When w-Ga$_{0.75}$Sc$_{0.25}$N:B with B at 16.7% of cation sites (relaxed lattice parameters and positions (zero stress), one Ga$_{28}$Sc$_{12}$B$_8$N$_{48}$ SQS, no configurational averaging) is calculated with HSE06 (remark: the same calculation in r2SCAN+rVV10 missed its lab check), the ε$_∞$ perpendicular to c is 5.45 and the ε∞ (E ∥ c) is 5.57.

We ran ωB97M-V//ωB97X-D3(BJ) on gaseous RhOI2 (name: diiodooxorhodium) and found that its I 5p contribution to the orbital from which the electron is removed in vertical ionisation is 82 %, its Rh 4d contribution to the orbital from which the electron is removed in vertical ionisation is 18 % and its root-mean-square (RMS) radius of the orbital from which the electron is removed in vertical ionization is 2.4 Å.

When the gas-phase ion-pair formation e⁻ + GeHEt → GeEt⁺ + H⁻ + e⁻ is calculated with CCSD(T)//ωB97X-D3(BJ) (remark: not checked against measurements), the thermochemical threshold E$_{th}$(0 K) is 9.08 eV.

We ran rev-vdW-DF2 on CH$_2$N(ads) → CH$_2$(ads) + N(ads) on Si-terminated PtSi(011) (axes b < a < c) (remark: the surface itself rearranges; a much lower path may exist) and found that its transition-state C–N bond length for the bond being broken is 2.35 Å, its ν‡ (magnitude of the imaginary frequency, fixed slab) is 233 1/cm, its total net Bader charge of the adsorbed species in the TS geometry is -2.38 e and its ZPE correction to the forward barrier is -0.08 eV.